* Al(N(CH3)2)2(Me-amd) adsorbed on Al/Ni-terminated NiAl(110), Me-amd: N,N'-dimethylacetamidinate: r2SCAN+rVV10//rev-vdW-DF2 (remark: the same calculation in rev-vdW-DF2 missed its lab check on binding energies) adsorption free energy in the harmonic approximation at 300 °C and 10 Pa -0.22 eV, adsorption free energy in the harmonic approximation at 400 °C and 10 Pa 0.17 eV
* SiH2I2 on Si-terminated Mo5Si3(110): rev-vdW-DF2 (remark: this method missed its lab check on binding energies; some starts fell apart, so it may be short-lived) adsorption free energy in the harmonic approximation at 200 °C and 10 Pa -0.70 eV, adsorption free energy in the harmonic approximation at 300 °C and 10 Pa -0.43 eV, adsorption free energy in the harmonic approximation at 400 °C and 10 Pa -0.16 eV
* cyclo[CH(SiI3)CHCHCHCH] adsorbed on Si-terminated ZrSi2(021) (axes c < a < b): r2SCAN+rVV10//rev-vdW-DF2 (remark: the same calculation in rev-vdW-DF2 missed its lab check on binding energies) adsorption free energy in the harmonic approximation at 200 °C and 10 Pa -0.31 eV, adsorption free energy in the harmonic approximation at 300 °C and 10 Pa 0.02 eV, adsorption free energy in the harmonic approximation at 400 °C and 10 Pa 0.34 eV
* SiF4 adsorbed on the Pt(111) surface: rev-vdW-DF2 (remark: this method missed its lab check on binding energies) adsorption free energy in the harmonic approximation at 200 °C and 10 Pa 0.86 eV, adsorption free energy in the harmonic approximation at 300 °C and 10 Pa 1.06 eV, adsorption free energy in the harmonic approximation at 400 °C and 10 Pa 1.27 eV
* cyclo-CH2CH2CH2CH2CH2_ads at the Rh(100) surface: optB88-vdW//rev-vdW-DF2 (remark: the same calculation in rev-vdW-DF2 missed its lab check on binding energies) adsorption free energy in the harmonic approximation at 200 °C and 10 Pa 0.39 eV, adsorption free energy in the harmonic approximation at 300 °C and 10 Pa 0.63 eV, adsorption free energy in the harmonic approximation at 400 °C and 10 Pa 0.87 eV
* adsorbed CH3CH(CH3)NCHCH3 on the Al/Cu-terminated (001) facet of the η2 phase of CuAl (lattice parameters a > c > b): rev-vdW-DF2 (remark: this method missed its lab check on binding energies) adsorption free energy in the harmonic approximation at 200 °C and 10 Pa -0.28 eV, adsorption free energy in the harmonic approximation at 300 °C and 10 Pa 0.01 eV, adsorption free energy in the harmonic approximation at 400 °C and 10 Pa 0.31 eV
* SiF2I2 adsorbed on Ni/Si-terminated NiSi(010) (axes b < a < c): r2SCAN+rVV10//rev-vdW-DF2 (remark: the same calculation in rev-vdW-DF2 missed its lab check on binding energies) adsorption free energy in the harmonic approximation at 200 °C and 10 Pa 0.62 eV, adsorption free energy in the harmonic approximation at 300 °C and 10 Pa 0.87 eV, adsorption free energy in the harmonic approximation at 400 °C and 10 Pa 1.12 eV
* c-CH(CH2CH3)CH2CH2CH2CH2 on RuAl(110) with mixed Al/Ru termination: optB88-vdW//rev-vdW-DF2 (remark: the same calculation in rev-vdW-DF2 missed its lab check on binding energies) adsorption free energy in the harmonic approximation at 200 °C and 10 Pa 0.17 eV, adsorption free energy in the harmonic approximation at 300 °C and 10 Pa 0.45 eV, adsorption free energy in the harmonic approximation at 400 °C and 10 Pa 0.71 eV
* CH3CH(CH3)NC(CH3)NC(CH3)CH3 on the Al/Cu-terminated (101) facet of the θ phase of CuAl2: optB88-vdW//rev-vdW-DF2 (remark: the same calculation in rev-vdW-DF2 missed its lab check on binding energies) adsorption free energy in the harmonic approximation at 200 °C and 10 Pa -0.76 eV, adsorption free energy in the harmonic approximation at 300 °C and 10 Pa -0.42 eV, adsorption free energy in the harmonic approximation at 400 °C and 10 Pa -0.10 eV
* Al(C2H5)F2 on Al-terminated Ni2Al3(10-11): optB88-vdW//rev-vdW-DF2 (remark: the same calculation in rev-vdW-DF2 missed its lab check on binding energies) adsorption free energy in the harmonic approximation at 200 °C and 10 Pa -1.11 eV, adsorption free energy in the harmonic approximation at 300 °C and 10 Pa -0.83 eV, adsorption free energy in the harmonic approximation at 400 °C and 10 Pa -0.56 eV
* CH3 adsorbed on the Ir(100) surface: r2SCAN+rVV10//rev-vdW-DF2 (remark: the same calculation in rev-vdW-DF2 missed its lab check on binding energies) adsorption free energy in the harmonic approximation at 200 °C and 10 Pa -1.14 eV, adsorption free energy in the harmonic approximation at 300 °C and 10 Pa -0.89 eV, adsorption free energy in the harmonic approximation at 400 °C and 10 Pa -0.65 eV
* Al(N(CH3)2)2(CH3) adsorbed on Al-terminated D023-ZrAl3(110): optB88-vdW//rev-vdW-DF2 (remark: the same calculation in rev-vdW-DF2 missed its lab check on binding energies) adsorption free energy in the harmonic approximation at 200 °C and 10 Pa -1.20 eV, adsorption free energy in the harmonic approximation at 300 °C and 10 Pa -0.87 eV, adsorption free energy in the harmonic approximation at 400 °C and 10 Pa -0.54 eV
* CH3CH2NHCH3 on Co/Si-terminated CoSi2(110): rev-vdW-DF2 (remark: this method missed its lab check on binding energies) adsorption free energy in the harmonic approximation at 200 °C and 10 Pa 0.11 eV, adsorption free energy in the harmonic approximation at 300 °C and 10 Pa 0.37 eV, adsorption free energy in the harmonic approximation at 400 °C and 10 Pa 0.63 eV